Formula, Case, Theory, Remark, Result
"hydroxylated m-ZrO₂(1̄11) with 2.3 terminal OH, 2.3 bridging OH and 2.3 H₂O per nm²", "surface O atom (bonded to 3 Zr, and to Zn of the adsorbate; 1.9 Å below the adsorbate-free surface's top heavy atom) beside the adsorbed product of the step O-H* + ZnEt2 → O-ZnEt* + C2H6, at a coverage of 0.75/nm²", HSE06 ΔSCF on r2SCAN+rVV10 geometries, "its lab check passed, but had no case like this; the product may have lower forms", "O 1s binding energy (referenced to the vacuum level of the adsorbate-free surface, calibrated to one measured line) 534.39 eV; XPS chemical shift of O 1s from the substrate component -0.11 eV"
hydroxylated m-HfO₂(1̄11) with terminal and bridging OH coverages of 2.3 and 2.3 nm⁻², "surface O atom (bonded to H and Hf, and to Sn of the adsorbate; 0.1 Å above the adsorbate-free surface's top heavy atom) beside intact adsorbed Sn(NMe2)4, at a coverage of 0.76/nm²", r2SCAN ΔSCF on r2SCAN+rVV10 geometries, "its lab check passed, but had no case like this; at best metastable, as a reacted form is lower", "O 1s binding energy (referenced to the vacuum level of the adsorbate-free surface, calibrated to one measured line) 536.56 eV; XPS chemical shift of O 1s from the substrate component 1.36 eV; initial-state O 1s chemical shift referenced to the substrate signal 0.59 eV; O 1s core-level shift from the substrate line (final-state part only) 0.77 eV"
"hydroxylated wurtzite ZnO(101̄0) with 3.0 terminal OH, 3.0 bridging OH and 3.0 H₂O per nm²", "surface O atom (bonded to Zn, and to Si of the adsorbate; accepting 2 H bonds from O; 0.1 Å above the adsorbate-free surface's top heavy atom) beside the adsorbed product of the step O-H* + SiH2(NEt2)2 → O-SiH2(NEt2)* + HNEt2, at a coverage of 0.75/nm²", r2SCAN ΔSCF on r2SCAN+rVV10 geometries, "its lab check passed, but had no case like this; the product may have lower forms", "O 1s binding energy (referenced to the vacuum level of the adsorbate-free surface, calibrated to one measured line) 535.25 eV; XPS chemical shift of O 1s from the substrate component 0.30 eV; initial-state O 1s chemical shift referenced to the substrate signal -0.50 eV; O 1s core-level shift from the substrate line (final-state part only) 0.80 eV"
low-cristobalite SiO₂ (101) facet terminated by single silanols at 4.9/nm², "O atom (in a molecule with no bond to the surface; bonded to C and P; one of 3 alike) of intact adsorbed PO(OMe)3, at a coverage of 0.61/nm²", HSE06 ΔSCF on r2SCAN+rVV10 geometries, "its lab check passed, but had no case like this", "O 1s binding energy (referenced to the vacuum level of the adsorbate-free surface, calibrated to one measured line) 539.34 eV; XPS chemical shift of O 1s from the substrate component 1.39 eV"
"TiO₂(101) (anatase, clean surface)", "surface O atom (bonded to O and 2 Ti; 1.8 Å below the adsorbate-free surface's top heavy atom; one of 2 alike) beside reacted XeF2 (split into Xe (with no bond to the surface) and 2 × F (on Ti)), at a coverage of 0.86/nm²", HSE06 ΔSCF on r2SCAN+rVV10 geometries, "its lab check passed, but had no case like this; other products may be lower; less sure, as electrons probably drifted into a level that the hole pulls down", "O 1s binding energy (referenced to the vacuum level of the adsorbate-free surface, calibrated to one measured line) 538.12 eV; XPS chemical shift of O 1s from the substrate component 2.48 eV"
non-crystalline Al₂O₃ carrying 7.2 fluorine atoms per nm² of surface, "surface O atom (bonded to 3 Al; 2.4 Å below the adsorbate-free surface's top heavy atom) beside intact adsorbed MgCp2, at a coverage of 0.90/nm²", r2SCAN ΔSCF on r2SCAN+rVV10 geometries, "its lab check passed, but had no case like this; one small patch, and a learned potential made the glass; the surface is metastable, as it has a lower form; partly dissociated, with a bond stretched by over 18%; a bond of the surface opens", "O 1s binding energy (referenced to the vacuum level of the adsorbate-free surface, calibrated to one measured line) 537.72 eV; XPS chemical shift of O 1s from the substrate component 0.00 eV; initial-state O 1s chemical shift referenced to the substrate signal -0.19 eV; O 1s core-level shift from the substrate line (final-state part only) 0.19 eV"